Calculated properties

crystal & space group & system & theory & thermopower S with 1e+18 carriers/cm³ at 600 K [μV/K] & thermopower S with 1e+19 carriers/cm³ at 600 K [μV/K] & thermopower S with 1e+20 carriers/cm³ at 600 K [μV/K] & thermopower S with 1e+21 carriers/cm³ at 600 K [μV/K] \\
\hline
barium copper arsenide BaCuAs & P6₃/mmc, #194 & conduction electrons & HSE06+SOC & 11 & -112 & -176 & -67 \\
calcium hydride iodide (CaHI) & P4/nmm, #129 & hole carriers & HSE06+SOC & 588 & 391 & 206 & 90 \\